HSE06 with spin–orbit coupling run on Sr3(BO3)P (P63/mmc), holes finished: S (900 K, doping 1e+18 cm⁻³) = 762 μV/K, S (900 K, doping 1e+19 cm⁻³) = 563 μV/K, S (900 K, doping 1e+20 cm⁻³) = 364 μV/K, S (900 K, doping 1e+21 cm⁻³) = 164 μV/K
DFT-r2SCAN run on TmTl₃ (Pm3̄m, no. 221) finished: Tc (μ* = 0.10, no 4f moments) = 2.1 K, Tc (μ* = 0.16, no 4f moments) = 1.0 K
DFT-r2SCAN run on Cu₂Ga₂TeSe₃ (C2, no. 5), temperature: 300 K finished: κL ∥ a (within one 100 nm grain) = 3.1 W/mK, lattice thermal conductivity along the b axis within a single 100 nm grain = 3.0 W/mK, phonon thermal conductivity in the c direction inside one 100 nm grain = 3.1 W/mK
r²SCAN+rVV10 run on lead metavanadate (C2/m, no. 12) finished: F_vib(50 K) = 70 meV atom⁻¹, F_vib(100 K) = 67 meV atom⁻¹, F_vib(200 K) = 55 meV atom⁻¹, F_vib(298 K) = 36 meV atom⁻¹, F_vib(600 K) = -58 meV atom⁻¹, F_vib(1000 K) = -236 meV atom⁻¹